DFT results

## a 2-atom Nb cluster on Co(0001), lowest form found, unreacted with the surface
RPBE results
remark: the same calculation in r2SCAN+rVV10 missed its lab check
energy gain per atom on clustering of isolated adatoms (positive if clustering is favorable): -0.02 eV
energy required to detach a single atom from the cluster onto the bare surface as an isolated adatom: -0.05 eV
energy per atom relative to the bulk metal: 1.17 eV
E_b = (E_slab + n E_atom − E_cluster/slab)/n: 5.22 eV

## monoclinic ZrO2 in P21/c, Mg on Zr's site next to N on O's site, charge +2, spin 1/2, on the O site with 3 Zr at a mean 2.09 Å, about C1 symmetry, nucleus: N with 2 O at 1.31 to 1.36 Å, 1 Mg at 2.03 Å and 1 Zr at 2.63 Å, part of the defect and with the most spin
PBEsol on HSE06 geometries results
isotropic hyperfine parameter A_iso of ¹⁴N: 14.1 MHz
nitrogen-14 anisotropic hyperfine parameter (A∥ − a)/2: 29.1 MHz
¹⁴N nuclear quadrupole coupling constant: 4.67 MHz
net unpaired spin inside the atomic Voronoi polyhedron: 0.488 electrons

## a-InZnO (In:Zn = 1:5), O atom (bonded to 3 In; to 3 In and 1 Zn without the defect; 3.21 Å from the defect) at an O vacancy (charge 0; the missing O was bonded to 1 In and 3 Zn; nearest metals Zn at 1.6 Å, Zn at 2.1 Å, Zn at 2.3 Å, In at 2.6 Å and Zn at 3.3 Å)
r2SCAN meta-GGA results
remark: such values missed their lab check; a learned potential made the glass; the sign means little, as η is near 1
¹⁷O quadrupole coupling C_Q (eQV_zz/h): 4.02 MHz
asymmetry parameter η of the electric field gradient tensor: 0.93

## alpha-alumina in R-3c, Au atom occupying an Al lattice site (Au_{Al}), charge -1, spin 1/2, about C1 symmetry, nucleus: Au with 6 O at 2.05 to 2.42 Å, part of the defect and with the most spin
HSE06 hybrid DFT results
net unpaired spin inside the atomic Voronoi polyhedron: 0.572 electrons
net s-electron spin within the atom's projector augmented-wave sphere: -0.011 electrons
spin-up minus spin-down p occupation in the atom's PAW sphere: 0.002 electrons
d-projected spin magnetization within the atom's PAW sphere: 0.574 electrons

## cleavage of Al(CH3)2Cl* into Al(CH3)2* and Cl* on the (110) face of Al/Ni-terminated NiAl predosed with 2.4 acac per square nanometre, 1.64 nm² cell, acac: acetylacetonate
harmonic transition-state theory on RPBE//rev-vdW-DF2 results
remark: the saddle has no imaginary mode on a rigid slab; may be too fast, as any rise to the separated fragments isn't counted
log10 of the reactive sticking coefficient at 300 °C, neglecting site blocking by the layer: -11.7

## RuSi (ruthenium monosilicide) in Pm-3m, Zn atom occupying a Ru lattice site (Zn_{Ru}), rich limits from the elemental reference phases or the onset of spontaneous vacancy formation, neglecting secondary compound phases
r2SCAN meta-GGA results
remark: not checked against measurements
defect formation energy of dissolved Zn, Ru-rich chemical potentials, bulk Zn reference: 2.42 eV
defect formation energy of dissolved Zn, Si-rich chemical potentials, bulk Zn reference: 2.15 eV

## Ru-doped Σ11(332)[1-10] symmetric tilt grain boundary in bcc Mo, segregant areal density 1.07 nm^-2
RPBE results
remark: the same calculation in r2SCAN missed its lab check
ΔE_seg of the lowest-energy segregation site vs. the most stable bulk Mo site (negative = favourable): -1.20 eV

## hydroxylated (0001) surface of wurtzite ZnO with 5.6 bridging OH groups per nm², surface O atom (bonded to H and 2 Zn; accepting an H bond from O; 0.2 Å above the adsorbate-free surface's top heavy atom) beside the adsorbed product of the step O-ZnEt* + H2O2 → O-Zn(OEt)* + H2O (earlier: ZnEt2 binds at O-H and loses Et as C2H6), adsorbed at an areal density of 0.92/nm²
r²SCAN ΔSCF on r²SCAN+rVV10 geometries results
remark: its lab check passed, but had no case like this; the slab has an unscreened polarization field; the product may have lower forms
relaxation contribution to the O 1s chemical shift with respect to the substrate peak: 1.06 eV

## OH-terminated α-cristobalite SiO2(101) with 4.9 single Si-OH groups per nm², band of the bend of OH bonded to Hf and Si (mixed with the Si-O stretch of O bonded to Hf and Si; one mode per cell) at the reacting site before the step O-HfCl(OH)2* + H2O → O-Hf(OH)3* + HCl (earlier: HfCl4 binds at O-H and loses Cl as HCl, then H2O replaces the grafted group's Cl with OH, releasing HCl (twice)), cell area 1.6 nm²
DFT (PBEsol) results
remark: such values missed their lab check in r2SCAN+rVV10
harmonic wavenumber: 961 1/cm

## hydroxylated m-HfO2(-111) with terminal and bridging OH coverages of 2.3 and 2.3 nm⁻², Cl atom (in Cl5W; bonded to W; Cl-W 2.32 Å; one of 2 alike) of reacted WCl6 (split into Cl5W (on Hf and O) and Cl (on Hf)), adsorbed at an areal density of 0.76/nm²
HSE06 ΔSCF on r²SCAN+rVV10 geometries results
remark: its lab check passed, but had no case like this; other products may be lower; less sure, as electrons probably drifted into a level that the hole pulls down
Cl 2p3/2 binding energy (referenced to the vacuum level of the adsorbate-free surface, calibrated to one measured line): 203.90 eV

## interstitial H near the interface of amorphous Al2O3 on amorphous SiO2, 0.7 Å into the amorphous SiO2 from interface 1, bonded to 1 O at charge +1, bonded to 2 Al at charge -1, Fermi level at the VBM of amorphous Al2O3, against H2 molecules
HSE06 hybrid DFT results
remark: one site in one model; its depth differs with its charge; not checked against measurements
E_f (q = -1): 4.36 eV

## one He atom on free-standing graphene with a divacancy rebuilt as three pentagons and three heptagons
transition-state theory on RPBE-D3(0) on r²SCAN+rVV10 geometries results
remark: not checked against measurements; rough, by a factor of ten or more; no tunnelling
log10 of the crossing frequency in s⁻¹ through a single pore from the gas at 1 bar, 25 °C: -81.6
log10 of the crossing frequency in s⁻¹ through a single pore from the gas at 1 bar, 400 °C: -32.6